triclinic C₃₂H₂₂Cd₂N₆O₁₄ (P1̄, triclinic) / r²SCAN+rVV10 / electrons per atom (filled shells, N 2p) 3.0 / band centre from the valence band top (filled shells, N 2p) -5.43 eV / electrons per atom (filled shells, H 1s) 0.7 / band centre from the valence band top (filled shells, H 1s) -5.53 eV
HfPd2Ga2 (Pmmn) / r²SCAN / electrons per atom (filled shells, Ga 4p) 2.2 / band centre from the Fermi level (filled shells, Ga 4p) -3.58 eV
tetragonal ScV₂ (I4/mmm, tetragonal) / r²SCAN / electrons per atom (filled shells, Sc 3d) 1.9 / band centre from the Fermi level (filled shells, Sc 3d) -1.31 eV / electrons per atom (filled shells, V 3d) 4.0 / band centre from the Fermi level (filled shells, V 3d) -1.16 eV
tetragonal TaPt₁₄Cu (P4/mmm, tetragonal) / r²SCAN / electrons per atom (filled shells, Ta 5d) 3.7 / band centre from the Fermi level (filled shells, Ta 5d) -4.04 eV / electrons per atom (filled shells, Pt 5d) 8.9 / band centre from the Fermi level (filled shells, Pt 5d) -3.47 eV / electrons per atom (filled shells, Cu 3d) 9.7 / band centre from the Fermi level (filled shells, Cu 3d) -2.24 eV
KTl2TbBr6 (R3) / r²SCAN+rVV10 / electrons per atom (filled shells, K 3p) 6.0 / band centre from the valence band top (filled shells, K 3p) -11.99 eV / electrons per atom (filled shells, Tl 6s) 2.0 / band centre from the valence band top (filled shells, Tl 6s) -3.16 eV / electrons per atom (filled shells, Tl 6p) 0.8 / electrons per atom (filled shells, Tb 5d) 1.7
hexagonal Cs₃Na₂CuAs₂ (P6₃/mmc, hexagonal) / r²SCAN+rVV10 / electrons per atom (filled shells, As 4p) 4.7 / band centre from the valence band top (filled shells, As 4p) -1.08 eV
triclinic NiSeO₂ (P1, triclinic) / r²SCAN+U / electrons per atom (filled shells, Ni 3d) 8.3 / band centre from the valence band top (filled shells, Ni 3d) -3.65 eV / electrons per atom (filled shells, Se 4p) 3.1 / band centre from the valence band top (filled shells, Se 4p) -3.58 eV / electrons per atom (filled shells, O 2p) 4.8 / band centre from the valence band top (filled shells, O 2p) -3.92 eV
monoclinic ScHf₂ (C2/c, monoclinic) / r²SCAN / electrons per atom (filled shells, Sc 3d) 1.8 / band centre from the Fermi level (filled shells, Sc 3d) -1.22 eV / electrons per atom (filled shells, Hf 5d) 3.1 / band centre from the Fermi level (filled shells, Hf 5d) -1.35 eV
monoclinic K₂(H₆TeO₆)(NO₃)₂·2H₂O (P2₁/c, monoclinic) / r²SCAN / electrons per atom (filled shells, Te 5s) 0.8 / band centre from the valence band top (filled shells, Te 5s) -10.97 eV / electrons per atom (filled shells, Te 5p) 1.4 / band centre from the valence band top (filled shells, Te 5p) -6.54 eV / electrons per atom (filled shells, O 2p) 4.8 / band centre from the valence band top (filled shells, O 2p) -3.20 eV
orthorhombic Lu₂OsB₆ (Pbam, orthorhombic) / r²SCAN / electrons per atom (filled shells, Lu 5d) 2.1 / band centre from the Fermi level (filled shells, Lu 5d) -4.64 eV / electrons per atom (filled shells, Lu 4f) 14 / band centre from the Fermi level (filled shells, Lu 4f) -4.55 eV / electrons per atom (filled shells, Os 5d) 6.7 / band centre from the Fermi level (filled shells, Os 5d) -3.91 eV
monoclinic Rb₂In₂Sb₂O (C2/m, monoclinic) / r²SCAN+rVV10 / electrons per atom (filled shells, Sb 5s) 1.6 / band centre from the valence band top (filled shells, Sb 5s) -8.39 eV / electrons per atom (filled shells, Sb 5p) 3.8 / band centre from the valence band top (filled shells, Sb 5p) -1.64 eV / electrons per atom (filled shells, O 2p) 5.1 / band centre from the valence band top (filled shells, O 2p) -2.91 eV
tetragonal Sr₂TiPd₄Sb₃ (P4̄m2, tetragonal) / r²SCAN / electrons per atom (filled shells, Ti 3d) 2.8 / band centre from the Fermi level (filled shells, Ti 3d) -1.74 eV / electrons per atom (filled shells, Pd 4d) 9.4 / band centre from the Fermi level (filled shells, Pd 4d) -3.47 eV / electrons per atom (filled shells, Sb 5s) 1.6 / band centre from the Fermi level (filled shells, Sb 5s) -9.97 eV